Ge(111), with one H on each top Ge atom, after adsorbing 3.2 HCl per nm², 1.25 nm² cell / r2SCAN+rVV10 (remark: a rebuilt layer, which a real surface needn't reach) / mean QTAIM (Bader) atomic charge of added Cl bonded to 1 Ge: -0.57 e / ⟨d(Cl–Ge)⟩ for added Cl bonded to 1 Ge: 2.197 angstrom